{"compound": "amorphous 3:1:1 indium-gallium-zinc oxide", "system": "O atom (bonded to 3 In and 1 Zn; 3.42 Å from the defect) at interstitial H (charge +1; as a hydroxyl; nearest metals In at 2.5 Å, Zn at 2.6 Å, In at 2.8 Å, In at 2.8 Å and Zn at 2.8 Å)", "method": "DFT-r2SCAN", "remark": "not checked against measurements; a learned potential made the glass; includes a lasting rearrangement of the glass; without the cell's charged background, about 0.2 eV higher per unit of positive charge; with the core hole its sign may differ", "initial-state contribution to the O 1s binding energy shift from the average over O atoms in the defect-free film [eV]": -0.37, "O 1s binding energy shift in the initial-state approximation, relative to the same atom without the defect [eV]": -0.05}
{"compound": "cubic yttrium sesquioxide", "system": "Ba_{Y}, substitutional site 8a, coordination number 6 with O ligands, mean bond length at the site 2.28 Å", "method": "DD-RSH-CAM", "remark": "this method missed its lab check", "highest stable charge state [e]": 1, "minimum stable charge q_min [e]": -1}